Simulation summary

DFT-r2SCAN run on silicon adatom on the molybdenum/silicon-terminated (103) face of MoSi2 (C11b), ideal cut (remark: not checked against measurements; may include the magnetism of the slab's underside; this ideal face wouldn't be stable in equilibrium) finished: Vineyard attempt frequency (along [010]) = 1.2 THz, magnitude of the saddle's imaginary frequency (along [010]) = 1.5 THz